With DFT-r2SCAN, we obtain for Y on Al's site next to interstitial N in wurtzite AlN (P63mc) (charge +3) (remark: such values missed their lab check; an unsure alignment) an initial-state N 1s binding-energy shift from the perfect crystal (one atom 1.2 Å from the defect's centre) of 4.32 eV, an initial-state N 1s binding-energy shift from the perfect crystal (one atom 1.4 Å from the defect's centre) of 7.10 eV, an initial-state N 1s binding-energy shift from the perfect crystal (one atom 2.5 Å from the defect's centre) of 3.90 eV, an initial-state N 1s binding-energy shift from the perfect crystal (one atom 2.6 Å from the defect's centre) of 0.91 eV, an initial-state N 1s binding-energy shift from the perfect crystal (one atom 2.8 Å from the defect's centre) of 1.57 eV and an initial-state N 1s binding-energy shift from the perfect crystal (one atom 2.9 Å from the defect's centre) of 1.30 eV.